First-principles data

Mg2TiGeO6 [R3], +0.5% strain applied along the [0001] axis; MACE-MPA-0+D3(BJ) (machine-learned potential); strain energy 0.189 meV atom⁻¹; uniaxial stress (+ tensile, − compressive) 1.178 GPa
HfNbTi2O8 [Pmmm], biaxially strained by -1.2% in the (001) plane; MACE-MPA-0 (machine-learned potential); strain energy 5.278 meV atom⁻¹; mean in-plane normal stress in the tension-positive convention -6.181 GPa
Cd2ZnCl6 [P-3m1], +1.5% strain applied along the [11-20] axis; r2SCAN+D3(BJ); strain energy 0.540 meV atom⁻¹; uniaxial stress (+ tensile, − compressive) 0.605 GPa
ordered SnGe0.5Si1.5N4 [C2], biaxially strained by -0.8% in the (001) plane; DFT-PBE; strain energy 1.944 meV atom⁻¹; mean in-plane normal stress in the tension-positive convention -3.186 GPa
Li4AgF5 [C2/m], biaxially strained by -1.5% in the (001) plane; DFT-PBE; strain energy 1.627 meV atom⁻¹; mean in-plane normal stress in the tension-positive convention -1.641 GPa
HfNb3O8 [Immm], -3% biaxial strain in the (001) plane; MACE-MPA-0 (machine-learned potential); strain energy 36.81 meV atom⁻¹; mean in-plane normal stress in the tension-positive convention -17.39 GPa
Fe6CoPt [P4/mmm], (001) biaxial strain, ε∥ = +1%, ε⊥ = 0; PET-OMat-S (machine-learned potential); strain energy 2.677 meV atom⁻¹; mean in-plane normal stress in the tension-positive convention 3.417 GPa
InTe [P-6m2], biaxially strained by +0.75% in the (0001) plane; PBE+D3(BJ); strain energy 0.494 meV atom⁻¹; mean in-plane normal stress in the tension-positive convention 0.443 GPa
InGa2Al3P6 [Pm], (010) biaxial strain, ε∥ = +1.5%, ε⊥ = 0; GFN1-xTB (tight binding); strain energy 5.033 meV atom⁻¹; mean in-plane normal stress in the tension-positive convention 2.328 GPa
Sc2Mo4Al3C3 [Cmcm], biaxially strained by +1.6% in the (001) plane; SevenNet-0 (machine-learned potential); strain energy 4.528 meV atom⁻¹; mean in-plane normal stress in the tension-positive convention 3.129 GPa
LaCo3B4O12 [R32], +2% biaxial strain in the (0001) plane; SevenNet-l3i5 (machine-learned potential); strain energy 6.229 meV atom⁻¹; mean in-plane normal stress in the tension-positive convention 4.825 GPa
Hf2SSe3 [P3m1], +1% biaxial strain in the (0001) plane; MACE-MPA-0+D3(BJ) (machine-learned potential); strain energy 1.989 meV atom⁻¹; mean in-plane normal stress in the tension-positive convention 1.333 GPa